DFT results

crystal; space group; method; mean atomic volume [Å³ per atom]
Ni2Cu3Zn4Ga; P4/mmm; r2SCAN meta-GGA; 12.2
RbAg2TaTe4; Pna21; r2SCAN meta-GGA; 36.0
AgAlGe2As4; I-4; r2SCAN meta-GGA; 23.5
ZnZrTe; P4/nmm; r2SCAN+rVV10; 21.7